r²SCAN+rVV10 run on hydroxylated wurtzite ZnO(10-10), with 3.0 terminal OH, 3.0 bridging OH and 3.0 H2O per nm², surface O atom (bonded to Zn, and to Si of the adsorbate; accepting 2 H bonds from O; 0.1 Å above the adsorbate-free surface's top heavy atom) beside the adsorbed product of the step O-H* + SiH2(NEt2)2 → O-SiH2(NEt2)* + HNEt2, coverage 0.75 per nm² (remark: the product may have lower forms) finished: bond length O-Zn = 1.94 Å, bond length O-Si (to the adsorbate) = 1.64 Å, shortest hydrogen-bond length from H to its acceptor (accepted from O) = 1.74 Å